First-principles data

Task: estimate the HSE06 on r2SCAN geometries result for an In atom (neighbours O at 2.10, 2.17, 2.21, 2.30 and 2.57 Å; nearest metal Zn at 3.05 Å; 1.95 Å from the defect) with the most spin in its sphere at an O vacancy holding one H (charge 0; as H on metal; the missing O was bonded to 2 In and 1 Zn; nearest metals In at 2.0 Å, In at 2.0 Å, Zn at 2.2 Å, Ga at 2.9 Å and Ga at 3.0 Å) in amorphous InGaZnO4 (remark: not checked against measurements; a learned potential made the glass; it may ionize in a larger cell; this method's Ga and In couplings were 30 to 70% too small in two measured radicals; the isotropic part lacks core polarization; this form is never the stable one in HSE06).
Answer: ¹¹⁵In Fermi contact hyperfine coupling 2696 MHz, A_min(¹¹⁵In) (hyperfine principal value of smallest magnitude) 2626 MHz, intermediate-magnitude principal value of the ¹¹⁵In hyperfine tensor 2630 MHz and principal value of A(¹¹⁵In) with the largest magnitude 2833 MHz